Simulation summary

At the DFT-r2SCAN level, TiPdPtCu [F-43m] shows a L* of 77, a CIE 1976 a* coordinate of 2, a CIELAB b* of -6 and a CIE 1976 a,b chroma of 7. At the DFT-r2SCAN level, CaIrAlSi2 [I-4m2] shows a L* of 76, a CIE 1976 a* coordinate of 1, a CIELAB b* of 3 and a CIE 1976 a,b chroma of 3. According to DFT-r2SCAN, LaMgRh2Si2 [P-3m1] has a L* of 74, a CIE 1976 a* coordinate of -2, a CIELAB b* of 3 and a CIE 1976 a,b chroma of 4. At the DFT-r2SCAN level, Zr3Rh5Si2 [P4/mbm] shows a L* of 76, a CIE 1976 a* coordinate of -2, a CIELAB b* of 0.00 and a CIE 1976 a,b chroma of 2. At the DFT-r2SCAN level, YZr2Al [Cmcm] shows a L* of 76, a CIE 1976 a* coordinate of 3, a CIELAB b* of -3 and a CIE 1976 a,b chroma of 4. At the DFT-r2SCAN level, La3AgN3 [P4/mmm] shows a L* of 54, a CIE 1976 a* coordinate of 0.00, a CIELAB b* of -6 and a CIE 1976 a,b chroma of 6. At the DFT-r2SCAN level, Mg2ZnGa8 [P4/mmm] shows a L* of 94, a CIE 1976 a* coordinate of 0.00, a CIELAB b* of -1 and a CIE 1976 a,b chroma of 1. According to DFT-r2SCAN, CaCuGe3 [C2/m] has a L* of 81, a CIE 1976 a* coordinate of 0.00, a CIELAB b* of 3 and a CIE 1976 a,b chroma of 3. At the DFT-r2SCAN level, NbMnFeGa [F-43m] shows a L* of 77, a CIE 1976 a* coordinate of -2, a CIELAB b* of -1 and a CIE 1976 a,b chroma of 2. At the DFT-r2SCAN level, YPd2Sn [P21/m] shows a L* of 73, a CIE 1976 a* coordinate of 8, a CIELAB b* of 17 and a CIE 1976 a,b chroma of 19. According to DFT-r2SCAN, ScTaN2 [P63/mmc] has a L* of 76, a CIE 1976 a* coordinate of 1, a CIELAB b* of -5 and a CIE 1976 a,b chroma of 5. According to DFT-r2SCAN, Mo2Ga2Al7 [C2/m] has a L* of 76, a CIE 1976 a* coordinate of -3, a CIELAB b* of 0.00 and a CIE 1976 a,b chroma of 3. According to DFT-r2SCAN, CaPt3As [I4mm] has a L* of 77, a CIE 1976 a* coordinate of 6, a CIELAB b* of -3 and a CIE 1976 a,b chroma of 6. According to DFT-r2SCAN, CaAg [Pm-3m] has a L* of 86, a CIE 1976 a* coordinate of -3, a CIELAB b* of 14 and a CIE 1976 a,b chroma of 14. At the DFT-r2SCAN level, Sc3Rh4P4 [Immm] shows a L* of 75, a CIE 1976 a* coordinate of -2, a CIELAB b* of -1 and a CIE 1976 a,b chroma of 2. According to DFT-r2SCAN, CaAu2Zn5 [Immm] has a L* of 89, a CIE 1976 a* coordinate of -1, a CIELAB b* of 0.00 and a CIE 1976 a,b chroma of 1.